Computed values

1. orthorhombic hafnium oxide (HfO₂) (Pca2₁), nitrogen-lanthanum pair (NO–LaHf), in its lowest form at each charge: DD-r²SCAN (remark: not checked against measurements) lowest of the three principal elastic dipole components, charge +2, Fermi level pinned to the VBM (positive = lattice dilation) 15.0 eV, intermediate principal component of the defect elastic dipole in charge state +2, Fermi energy at the valence-band maximum, positive for a defect that expands the host 21.9 eV, largest eigenvalue of the defect force-dipole tensor at charge +2, with the Fermi level at the valence band edge (positive when the defect expands the lattice) 29.4 eV